Computed values

r²SCAN+SOC run on rhombohedral GaTi3C [R-3m], germanium on the gallium site, 1/7 substitution (remark: doubtful: it includes the strain energy of another functional's geometry) finished: energy of substitution = 0.2 eV